Task: estimate the SCAN0 result for GaAlPAs (R3m) (-1% uniaxial strain along [0001]).
Answer: theoretical lowest direct bandgap 3.030 eV, elastic strain energy 1.016 meV per atom and uniaxial stress σ (positive in tension) -1.618 GPa

Q: What does SCAN+rVV10 give for AuRbCsSb (#11) (on the lattice of CsRbAgSb)?
A: The theoretical lowest direct bandgap is 1.115 eV.